First-principles data

hexagonal HfV$_3$S$_6$ (space group P6$_3$22) by r²SCAN+U and PBEsol+U (remark: has imaginary modes) → high-frequency relative permittivity 15.3, refr. index 3.91, birefringence 0.809, below-bandgap Fresnel reflectance 0.351, electronic dipole polarizability 37.2 Å³ per formula unit, highest infrared-active longitudinal optical mode frequency 403 1/cm
orthorhombic barium chromate(VI) (space group Pnma) by DFT-HSE06 → high-frequency relative permittivity 3.31, refr. index 1.82, birefringence 0.008, below-bandgap Fresnel reflectance 0.084, electronic dipole polarizability 9.59 Å³ per formula unit; vs lab value: refractive index = 1.96 (hashemite, at 589 nm, orthorhombic)
orthorhombic Ca$_2$AgBiS$_4$ (space group Fmm2) by DFT-r2SCAN → high-frequency relative permittivity 9.13, ionic contribution to the dielectric constant 36.5, refr. index 3.02, birefringence 0.318, below-bandgap Fresnel reflectance 0.253, electronic dipole polarizability 32.1 Å³ per formula unit
Ca6NiN5 (space group P63/mcm) by r²SCAN and HSE06 → high-frequency relative permittivity 5.45, ionic contribution to the dielectric constant 8.48, refr. index 2.34, birefringence 0.221, below-bandgap Fresnel reflectance 0.160, electronic dipole polarizability 28.7 Å³ per formula unit
double perovskite Sr$_2$ZnUO$_6$ by DFT-HSE06 → high-frequency relative permittivity 3.97, refr. index 1.99, birefringence 0.015, below-bandgap Fresnel reflectance 0.110, electronic dipole polarizability 16.5 Å³ per formula unit
monoclinic Ba$_3$Hf$_2$MoO$_9$ (space group C2/m) by DFT-HSE06 → high-frequency relative permittivity 4.61, refr. index 2.15, birefringence 0.026, below-bandgap Fresnel reflectance 0.133, electronic dipole polarizability 27.9 Å³ per formula unit
rucklidgeite (PbBi$_2$Te$_4$) by r²SCAN and r²SCAN+rVV10 → high-frequency relative permittivity 24.6, ionic contribution to the dielectric constant 63.3, refr. index 4.96, birefringence 0.650, below-bandgap Fresnel reflectance 0.441, electronic dipole polarizability 51.3 Å³ per formula unit
tetragonal Ba$_2$AuInO$_4$ (space group P4/mmm) by DFT-HSE06 → high-frequency relative permittivity 4.14, refr. index 2.04, birefringence 0.109, below-bandgap Fresnel reflectance 0.116, electronic dipole polarizability 18.0 Å³ per formula unit